Calculated properties

HSE06 on r²SCAN geometries predicts that an O atom (bonded to 1 In and 2 Ga; 2.85 Å from the defect) at interstitial H (charge -1; as a hydroxyl; nearest metals Ga at 2.5 Å, Ga at 2.6 Å, Zn at 2.6 Å, Ga at 2.8 Å and Zn at 2.9 Å) in InGaZnO4 (amorphous, quench rate = 270 K/ps) (remark: such values missed their lab check; a learned potential made the glass; it may ionize in a larger cell; metals trap two of the electrons, and in HSE06 such forms are almost never as stable as charge +1) has a quadrupole coupling C_Q of ¹⁷O of 4.79 MHz.

transition-state theory on HSE06-D3(BJ)//r²SCAN+rVV10 gives the reaction aniline → NHPh* + H* (by N-H scission, opening one of the surface's Si-O bonds) on dried amorphous SiO2 surface exposing strained Si sites (free OH density 1.4 nm⁻²) (1.45 nm² supercell, gas pressure 10 Pa) (remark: r2SCAN+rVV10 missed its lab check on sticking probabilities; one patch of a glass that a learned potential made; the slab has a lower form) a Arrhenius activation energy of the reaction from the adsorbed state (250 °C) of 0.61 eV, a log10 of the rate constant of the reaction from the adsorbed state in s⁻¹ (250 °C) of 7.2, a log10 of the reverse rate constant in s⁻¹ (250 °C) of 4.0 and a log10 of the forward rate per site in s⁻¹, ignoring the reverse reaction (250 °C) of 4.4.

r²SCAN molecular dynamics predicts that the recoil ejection of SiF from the surface of F-substituted Cl:Si(100)-(2×1) (6.8 F/nm² replacing Cl, originally one Cl per dimer atom) (1.18 nm² cell, 0 K, one simulation of a 8.553 eV kick along the outward normal to the whole SiF unit, which is anchored by 3 Si-Si bonds and whose Si sits 1.51 Å below the top atom) has a force pulling the SiF back (at 101.88 fs) of 0.58 eV/Å and a force pulling the SiF back (at 124.66 fs) of 0.40 eV/Å.

transition-state theory on r²SCAN+rVV10 gives (2,4-dimethylpentadienyl)(ethylcyclopentadienyl)ruthenium adsorbed on a full inhibitor layer of acetic acid (bound by AcOH → C2H3O2* + ½ H2; 7.6 per nm²), less one molecule per cell, on clean Ru(0001) surface (1.57 nm² supercell, gas pressure 10 Pa) (remark: not checked against measurements; with estimated vibrations) a log10 of the equilibrium fractional coverage by the intact molecule, ignoring reactions (250 °C) of -10.3.

HSE06 on r²SCAN+rVV10 geometries predicts that a free-standing HfO2 slab (parent phase: tetragonal P42/nmc, orientation: (110), cation layers: 6) (indexed in a 3.6 × 3.6 × 5.2 Å basis, double-sided HF adsorption, 1 per side per 26 Å² cell) (remark: not checked against measurements; it may have no barrier to the lower form; sensitive to the arrangement of H; only metastable) has a magnitude of the difference between its faces' vacuum levels of 0.02 eV.

r²SCAN+rVV10//rev-vdW-DF2 predicts that the reaction MoCp(CO)(NO)* → Mo(CO)(NO)* + (Cp)* on Mo(110) (remark: the same calculation in rev-vdW-DF2 missed its lab check; a much lower path may exist; an earlier saddle may be higher; no saddle, and the path may rise further) has an energy of the proposed path's top above the adsorbed reactant of 2.11 eV.